Simulation summary

When a normal Si-Si bond close to the Si(001)/SiO2 interface in model 2 (1.9 Å from interface 1 on the Si side) is calculated with TASK (remark: one site in one model; one charge is only metastable; the same calculation in HSE06 missed its lab check), the (+2/+1) charge transition level above the Si VBM is -0.33 eV, the (+2/0) charge transition level above the Si VBM is -1.04 eV and the (+1/0) charge transition level above the Si VBM is -1.75 eV.
When V_O near an interface of HfO2/SiO2/Si(110) (0.6 Å into the amorphous SiO2 from interface 2, the first interface of SiO2 with HfO2, at a site bonded to 2 Hf + 1 Si) is calculated with HSE06 (remark: one site in one model; one charge is only metastable; not converged with the cell's size; this method missed its lab check), the (+2/+1) charge transition level above the Si VBM is 1.37 eV, the distance of the (+2/+1) trap level below E_C of Si is -0.25 eV, the E(+2/+1) − E_V, with E_V of amorphous SiO2 is 5.07 eV, the conduction band minimum of amorphous SiO2 minus the (+2/+1) charge transition level is 2.40 eV, the E(+2/+1) − E_V, with E_V of amorphous HfO2 is 4.23 eV and the conduction band minimum of amorphous HfO2 minus the (+2/+1) charge transition level is 1.33 eV.